Fe2Pd3Pt3 (space group Fmmm) by HISS -> electronic DOS in a window of about ±0.4 eV centered on the Fermi energy 0.432 states/eV per atom, electron spin polarization in an energy window around EF -17.99 %, largest atomic spin magnetic moment 4.018 Bohr magnetons
Pt2NiCu9 (space group Cmmm), (001) biaxial strain, ε∥ = +4.5%, ε⊥ = 0 by r2SCAN -> electronic DOS in a window of about ±0.4 eV centered on the Fermi energy 0.599 states/eV per atom, strain energy 51.72 meV per atom, mean in-plane stress σ∥ (positive = tensile) 13.57 GPa
PdNi7Ge4 (space group P-3m1) by PBEsol -> electronic DOS in a window of about ±0.4 eV centered on the Fermi energy 0.540 states/eV per atom
CoPd2PtGe8 (space group C2) by LDA -> electronic DOS in a window of about ±0.4 eV centered on the Fermi energy 0.341 states/eV per atom